PBE0-D3(BJ)//ωB97X-D3(BJ) predicts that the gas-phase dissociative electron attachment e⁻ + SnCl3(NHMe) → SnCl3⁻ + NHMe (remark: not checked against measurements) has a thermochemical onset at 0 K of -1.41 eV.
transition-state theory on r²SCAN+rVV10 gives the reaction Hf(MeCp)2Me(OMe) → C14H19HfO* + H* (by C-H scission; Hf(MeCp)2Me(OMe) = methoxo(methyl)bis(methylcyclopentadienyl)hafnium) at a full inhibitor layer of ethanol (bound by EtOH → C2H5O* + ½ H2; 5.7 per nm²) on clean Ru(0001) surface (1.57 nm² cell, gas at 10 Pa) (remark: not checked against measurements; an unconfirmed saddle; with estimated vibrations) an activation energy for reaction out of the adsorbed state from the Arrhenius equation at 250 °C of 1.30 eV, a log10 of the attempt frequency for reaction from the adsorbed state in s⁻¹ at 250 °C of 10.5, a log k (base 10, k in s⁻¹) for the surface reaction from the adsorbed state at 250 °C of -2.1, a log10 of the rate constant of the reverse reaction in s⁻¹ at 250 °C of 9.2 and a log10 of the reactive uptake coefficient at 250 °C of -16.2.
r²SCAN+rVV10 predicts that restructured clean m-HfO2(001) after substituting 2 F for each of 11.4 O atoms per nm² (1.05 nm² cell) (remark: a rebuilt layer, which a real surface needn't reach) has a highest occupied state of the slab's upper half relative to the vacuum level of -7.95 eV and a vacuum-referenced CBM projected on the upper half of the slab of -2.87 eV.
r²SCAN ΔSCF on r²SCAN+rVV10 geometries gives an F atom (in C2HF3O2; bonded to C; one of 3 alike) of reacted CF3COOH (turned into C3H4F3O2 (with CH3 from the slab, on Si)) on α-cristobalite SiO2(101) with 2.4 OSiMe3 and 2.4 OH per nm² (coverage 0.61 per nm²) (remark: its lab check passed, but had no case like this; one of several forms of this termination; other products may be lower) a BE(F 1s) relative to E_vac of the surface prior to adsorption (single-line experimental calibration) of 693.03 eV.
rev-vdW-DF2 gives HCl* → Cl* + H* on Cl-precovered Mo(110) (5.3 Cl atoms/nm²) (1.12 nm² cell) (remark: this method missed its lab check on clean surfaces' barriers; any barrier to entering the layer is left out; the saddle is mainly another motion than the bond's breaking) a transition-state level on the energy profile, with the gas-phase reactant as zero of -0.09 eV.
DFT-r2SCAN predicts that Zr(Ni) in NiAl (Pm-3m) has a Zr Bader charge of 0.87 e, a Zr site moment, m(Zr) of 0.0 μ_B, a defect relaxation volume of 17.3 Å3, a closest Zr-Al contact of 2.68 angstrom and a closest Zr-Ni contact of 2.82 angstrom.
r²SCAN ΔSCF predicts that an O atom (neighbours Ga at 1.89 Å (which has 4 O), Ga at 1.91 Å (4 O), Zn at 1.95 Å (4 O); 2.12 Å from the defect) at an O vacancy (charge +2; the missing O was bonded to 2 In and 1 Ga; nearest metals Ga at 2.0 Å, In at 2.4 Å, Zn at 2.8 Å, Ga at 2.8 Å and In at 2.8 Å) in InGaZnO4 in a low-density amorphous state at 4.75 g/cm³ (remark: not checked against measurements; a learned potential made the glass; includes a lasting rearrangement of the glass; without the cell's charged background, about 0.2 eV higher per unit of positive charge) has a core-electron binding energy shift ΔCEBE of O 1s from the O mean in the defect-free film of 0.52 eV.
optB88-vdW on rev-vdW-DF2 geometries gives an ordered monolayer of the thiol C6H5F9S (R-SH → RS* + ½ H2, R = 1H,1H,2H,2H-perfluorohexyl) on bare Cu(111) (3.64 molecules per nm², 2 per cell) (remark: this kind of calculation missed its lab check; without the metal adatoms that real thiolates bind; such changes were mostly too negative; noisy by about 0.05 eV) a change in work function after coating (Δφ) of 0.33 eV.
transition-state theory on HSE06-D3(BJ)//r²SCAN+rVV10 gives the reaction Mo(C6H6)2 → Mo(C6H6)* + C6H6 at a full inhibitor layer of acetic acid (bound by AcOH + NH2* → C2H3O2* + NH3; 4.3 per nm²) on amorphous Si3N4 with 4.3 NH2 and 4.3 NH per 100 Å² of surface (1.16 nm² cell, gas at 10 Pa) (remark: not checked against measurements; from a constrained structure, not a true saddle; its edge-sharing tetrahedra may be unusually reactive; one patch of a glass that a learned potential made; the slab has a lower form; the true top may be higher; with estimated vibrations) an activation energy for reaction out of the adsorbed state from the Arrhenius equation at 250 °C of 1.29 eV and a log k (base 10, k in s⁻¹) for the surface reaction from the adsorbed state at 250 °C of -0.2.
optB88-vdW//r²SCAN+rVV10 gives the reaction O-H* + Ru(tmm)(CO)3 → O-Ru(CO)3(tmm·H)* (Ru(tmm)(CO)3 = tricarbonyl(trimethylenemethane)ruthenium) at a full inhibitor layer of ethanol (bound by EtOH + OH* → C2H5O* + H2O; 5.4 per nm²) on amorphous Al2O3 with 7.2 OH/nm² (1.11 nm² cell) (remark: not checked against measurements; from a constrained structure, not a true saddle; one patch of a glass that a learned potential made; the slab has a lower form) an ETS − E(separated reactants) of 3.97 eV, an activation barrier relative to the adsorbed state of 4.72 eV and a ΔETS, inhibited minus uninhibited surface, each at its best site of 3.58 eV.
rev-vdW-DF2 gives the dissociation step *WO(CH3)F3 → *WOF3 + *CH3 on the (110) facet of W (remark: this method puts whole depositions too far uphill) a reaction energy E_rxn, non-interacting separate adsorbates of -1.06 eV.
LDA on r²SCAN+rVV10 geometries gives a short-circuited Ru(0001)/Hf0.5Zr0.5O2(111)/Ru(0001) capacitor with a polar Pca2_1 film (6 cation planes thick, ordered alloy, hcp Ru strained to fit the film, abrupt single-domain model, polarization counted from cubic fluorite, with 1/2 O added for each outermost cation at its top interface, at the top electrode) (remark: the same calculation in r2SCAN+rVV10 missed its lab check; includes any change in the interface's bonding) an n-type SBH difference between polarization states (away from minus toward the electrode) of -0.11 eV.
r²SCAN on HSE06 geometries gives F(O) in monoclinic ZrO2 (charge 0, spin 1/2, on the O site with 3 Zr at a mean 2.09 Å, about C1 symmetry, nucleus: Zr with 6 O at 2.09 to 2.29 Å and 1 F at 2.22 Å, with the most spin) a Voronoi spin population of the atom of 0.293 electrons.
RPBE//rev-vdW-DF2 gives MoBr2 adsorbed on Si-terminated Mo3Si(110) (remark: the same calculation in rev-vdW-DF2 missed its lab check) a formation energy relative to Mo(s), HBr(g) and H2(g) of -1.66 eV.
r²SCAN on r²SCAN+rVV10 geometries predicts that a Ga atom (bonded to 3 C, and to Si and Ti of the surface) of intact adsorbed GaEt3 on clean (001) face of TiSi2 in the C54 structure (coverage 0.64 per nm²) (remark: the thin slab distorts; the surface is metastable, as it has a lower form; at best metastable, as a reacted form is lower) has a ground-state QTAIM charge of Ga of 0.98 e, a Bader charge of Ga with the core hole (hole charge included) of 0.97 e and a number of electrons gained by the adsorbate on core-hole formation from Bader analysis, which overestimates the charge transfer of 0.80.
ωB97M-V//PBE0-D3(BJ) gives the gas-phase reaction SiH3(NSi2H6) → SiH2(NSi2H6) + H (NSi2H6: disilylamido) a DH_298 (bond dissociation enthalpy) of 385.0 kJ mol⁻¹, a Gibbs free energy of reaction at 298 K and 1 bar of 346 kJ mol⁻¹, a Gibbs free energy of reaction at 500 K and 1 bar of 318 kJ mol⁻¹ and a Gibbs free energy of reaction at 700 K and 1 bar of 289 kJ mol⁻¹.
HISS predicts that an In vacancy with added 2 H near the interface of amorphous HfO2 on amorphous In3GaZn2O8 (3.2 Å into the amorphous In3GaZn2O8 from interface 1) (remark: one site in one model; includes a wider rearrangement of the stack; a broken-symmetry spin state; not checked against measurements) has an Eb relative to 2 free H atoms (positive if bound), at fixed charge q = +2 of 9.11 eV and a −ΔE for the capture of 2 free H atoms, EF at the VBM of a-In3GaZn2O8 of 9.81 eV.
scalar-relativistic r²SCAN gives an isolated pair of neutral Si and K atoms (lowest electronic state found, the interaction energy over the bare nuclei's repulsion) (remark: not checked against measurements) a ratio of the interatomic potential to the unscreened nuclear Coulomb repulsion at 0.45 Å of 0.104, a ratio of the interatomic potential to the unscreened nuclear Coulomb repulsion at 0.5 Å of 0.0858, a ratio of the interatomic potential to the unscreened nuclear Coulomb repulsion at 0.6 Å of 0.0614, a ratio of the interatomic potential to the unscreened nuclear Coulomb repulsion at 0.7 Å of 0.0465, a ratio of the interatomic potential to the unscreened nuclear Coulomb repulsion at 0.8 Å of 0.0366 and a ratio of the interatomic potential to the unscreened nuclear Coulomb repulsion at 0.9 Å of 0.0286.
r²SCAN+rVV10 gives a 2-atom Mo nanocluster on OH- and H-functionalized Si(100)-(2×1) (one of each per dimer, all OH along one edge of the row) (lowest form found, including any reaction with the surface) (remark: an atom lies within the surface; it reacts with the surface, and a lower structure may well be missing) a shortest Mo-Mo bond length in the cluster of 2.16 angstrom, a shortest distance to a surface H atom of 1.71 angstrom, a total Hirshfeld spin moment of the cluster of 0.3 μ_B and an E_adh, frozen free-cluster reference (positive = bound) of 4.20 eV.
DFT-r2SCAN gives Al interstitial in a-Al2O3 (charge +1, mean over cells' lowest sites) (remark: a learned potential made the glass) a net Bader charge of Al of 1.83 e and a M_tot of 0 μ_B.
optB88-vdW//rev-vdW-DF2 predicts that the dissociation of adsorbed PF into adsorbed F and P on Si-terminated tetragonal MoSi2(112) (remark: not checked against measurements; the surface itself rearranges) has a reaction energy E_rxn, non-interacting separate adsorbates of -1.84 eV.
r²SCAN ΔSCF on r²SCAN+rVV10 geometries gives a C atom (bonded to 3 H and N; one of 6 alike) of intact adsorbed Ta(NMe2)5 on clean RuAl(110) slab (coverage 1.00 per nm²) (remark: not checked against measurements; at best metastable, as a reacted form is lower) a C 1s binding energy plus the adsorbate-free surface's work function, minus the 1s binding energy of C bonded to 3 H and N in gas-phase Ta(NMe2)5 of -0.39 eV, an initial-state part of the C 1s shift (relative to C bonded to 3 H and N in gaseous Ta(NMe2)5, after adding the adsorbate-free surface's work function) of 1.55 eV and a final-state (screening) part of the C 1s shift (relative to C bonded to 3 H and N in gaseous Ta(NMe2)5, after adding the adsorbate-free surface's work function) of -1.94 eV.
ωB97M-V//ωB97X-D3(BJ) gives the gas-phase dissociation MoCl(NMe2)⁻ → MoCl⁻ + NMe2 (remark: not checked against measurements; a ground state's spin is unsure) an energy of dissociation at 0 K of 2.87 eV.
r²SCAN+rVV10 predicts that wurtzite Al0.75Sc0.25N doped with Ge (18.8% of cation sites), charge-compensated by cation vacancies (6.25% of cation sites) (stress-free, one quasi-random Al24Sc12Ge9N48 cell) has an effective coordination number of aluminum of 3.9, a mean bond length at Al sites of 1.894 angstrom, an effective coordination number of germanium of 3.9, a mean bond length at Ge sites of 1.867 angstrom, an effective coordination number of scandium of 4.1 and a mean bond length at Sc sites of 2.093 angstrom.
r²SCAN+rVV10//rev-vdW-DF2 predicts that COOH adspecies on the Al termination of Al3Ta(110) (remark: the same calculation in rev-vdW-DF2 missed its lab check) has a formation energy w.r.t. H2O(g) + CH4(g) + H2(g) of 1.42 eV.
B2GP-PLYP-D3(BJ)//ωB97X-D3(BJ) gives dissociative electron capture by gaseous AlF3(C2H4) to give AlF2(C2H4) + F⁻ (remark: not checked against measurements) a thermochemical onset at 0 K of 2.89 eV.
DFT-r2SCAN gives regular O atom near the a-Al2O3/a-InGaZn4O7 interface (3.8 Å into the amorphous InGaZn4O7 from interface 2, total charge +1, reaction: among the atoms of O-H, a step that breaks Zn-O, Zn-O and O-H and forms Zn-O and O-H) (remark: one path at one site in one model; a more direct path may be much lower; not checked against measurements) an Ea,fwd of 1.14 eV and a backward barrier of 0.68 eV.
HSE06 on r²SCAN geometries gives an O atom (bonded to 1 In, 1 Ga and 1 Zn; 3.52 Å from the defect) at interstitial H (charge -1; as a hydroxyl; nearest metals Ga at 2.4 Å, Ga at 2.5 Å, Zn at 2.6 Å, Zn at 2.7 Å and In at 2.8 Å) in amorphous indium gallium zinc oxide with an atomic ratio of In:Ga:Zn = 1:3:2 (remark: such values missed their lab check; a learned potential made the glass; metals trap two of the electrons, and in HSE06 such forms are almost never as stable as charge +1) a ¹⁷O quadrupolar coupling constant C_Q of 4.53 MHz.
HSE06 on r²SCAN geometries predicts that an extra Ga atom in amorphous SiOₓ with x = 1.5 (Fermi level at mid-gap) (remark: not checked against measurements; the glass is a bond-switching model) has a q of the most stable charge state of 1 e.
DFT-r2SCAN gives an O atom (bonded to 3 In; 3.98 Å from the defect) at interstitial H (charge +1; as a hydroxyl; nearest metals In at 2.7 Å, In at 2.7 Å, In at 2.8 Å, In at 3.1 Å and In at 3.3 Å) in In2O3 (amorphous) (remark: such values missed their lab check; a learned potential made the glass; includes a lasting rearrangement of the glass) a ¹⁷O quadrupolar coupling constant C_Q of 4.51 MHz and a quadrupolar asymmetry of 0.68.
DFT-HSE06 gives In(Si) in Si2ON2 (Cmc2_1) (remark: a lower state may be missing; the host's gap may be too narrow; not checked against measurements) a donor level (+/0) above Ev of 0.18 eV, a donor level (+/0) below Ec of 6.41 eV, an acceptor level (0/−) above Ev of 0.82 eV, an acceptor level (0/−) below Ec of 5.78 eV, a transition level (−/3−) above Ev of 5.74 eV and a transition level (−/3−) below Ec of 0.86 eV.
ωB97X-D3(BJ) gives the reactant complex for MoCl5 + cyclo[OSiH2OSiH2OSiH2] → Mo(OSiH2OSiH2OSiH2Cl)Cl4 in the gas phase (doublet; second reactant: a molecular model of a siloxane ring of three Si; surface modeled: silica) an entropy change from the isolated reactants at 298 K and 1 bar of -180.8 J/(mol K), a sum of Hirshfeld charges on the atoms of the first reactant of 0.01 e and a Nα − Nβ on the first reactant fragment of 0.98.